DFT results

Compound, Space group, Case, Theory, Remark, Result
YNbN2, P63/mmc, -, GGA-PBEsol, without LO-TO splitting, highest-frequency Γ mode without LO–TO splitting 664 cm^-1
As3 In4 P1, Pm, "S at the P position, 1 of 4 replaced", GGA-PBEsol, -, calculated HOMO-LUMO gap 0.000 eV
Co1 Ni1 Si2 V2, R-3m, -, r²SCAN, -, cell volume per atom 13.5 A^3/atom
C3 Mo1 N3 Nb5, P3m1, "neutral C on the N site (site 1 of 3), 48-atom host supercell", r²SCAN, -, density of states N(E) averaged over approximately EF ± 0.4 eV 0.376 states/eV per atom
Cs1 F12 K1 Os2, R-3m, -, mBEEF, -, formation energy per atom -2.28 eV per atom
Co1 Ga1 Ru1 V1, P4mm, -, HSEsol, -, density of states N(E) averaged over approximately EF ± 0.2 eV 0.333 states/eV per atom; DOS spin polarization near EF 80.64 %; largest on-site spin moment 1.464 μB
LaNi2Si2, P4/nmm, -, HSE06, -, density of states N(E) averaged over approximately EF ± 0.2 eV 0.485 states/eV per atom
Cr1 K1 S2(11-20), P-3m1, 7.2 Å thick film, r²SCAN, -, EA 3.08 eV
Fe1 Ga1 Mn1 Mo1, F-43m, "Ge at the Ga position, 1 of 8 replaced", r²SCAN, -, a 5.814 Å; mean distance between the dopant and its 8 nearest neighbours 2.507 Å; lattice volume change on a per-atom basis -0.102 %
Pd4Ag2Hg, Immm, -, r2SCAN+SOC, -, density of states N(E) averaged over approximately EF ± 0.4 eV 0.662 states/eV per atom
Au2 Mg1 Sc1 Si2, P-6m2, "neutral Si vacancy, 24-atom host supercell", r²SCAN, -, mean radial displacement of the defect's first coordination shell (positive outward) 0.004 Å; largest displacement magnitude among host-lattice atoms 0.225 Å
RuH, Fm-3m, "(110) surface, 11.2 Å film", vdW-DF3-opt2, -, density of states N(E) averaged over approximately EF ± 0.2 eV 0.727 states/eV per atom